Calculated properties

formula, symmetry, case, functional, result
CuCrZrS4, Cm, -, r²SCAN, "rms displacement at 298 K (Zr, a) 0.112 Å; rms displacement at 298 K (Zr, b) 0.080 Å; rms displacement at 298 K (Zr, c) 0.098 Å; rms displacement at 298 K (S, a) 0.088 Å; rms displacement at 298 K (S, b) 0.084 Å; rms displacement at 298 K (S, c) 0.090 Å"
hafnon (hafnium silicate), -, CB electrons, HSE06 + SOC, Seebeck coefficient at 300 K (doping 1e+18 per cm³) -768 μV/K; Seebeck coefficient at 300 K (doping 1e+19 per cm³) -569 μV/K; Seebeck coefficient at 300 K (doping 1e+20 per cm³) -370 μV/K; Seebeck coefficient at 300 K (doping 1e+21 per cm³) -170 μV/K
RuSrTeO6, #149, -, r²SCAN, mean phonon frequency (Sr) 123 cm-1; mean phonon frequency (Ru) 251 cm-1; mean phonon frequency (Te) 235 cm-1; mean phonon frequency (O) 439 cm-1
Ba4SbPO, #107, -, r²SCAN+rVV10 and r²SCAN, largest shear thickness coupling k2 0.4 %; largest clamped film e31f 0.17 C/m²; largest harvesting figure 0.2 GPa
CoO2H, R-3m, holes, HSE06 + SOC, Seebeck coefficient at 300 K (doping 1e+18 per cm³) 750 μV/K; Seebeck coefficient at 300 K (doping 1e+19 per cm³) 552 μV/K; Seebeck coefficient at 300 K (doping 1e+20 per cm³) 353 μV/K; Seebeck coefficient at 300 K (doping 1e+21 per cm³) 157 μV/K
ReLa2O5, #87, evaluated at temperature T = 300 K, r²SCAN, frequency below which heat is carried (50%) 47 cm-1; frequency below which heat is carried (90%) 122 cm-1
Rb2HgSnTe4, I-42m, -, r²SCAN and r²SCAN+rVV10, electronic permittivity 7.48; ionic permittivity 3.85; refractive index 2.74; birefringence 0.577; reflectance below the gap 0.216; electronic polarisability 46.8 Å³ per formula unit
In2CdGeN4, #121, -, r²SCAN, mean phonon frequency (Cd) 123 cm-1; mean phonon frequency (In) 160 cm-1; mean phonon frequency (Ge) 269 cm-1; mean phonon frequency (N) 536 cm-1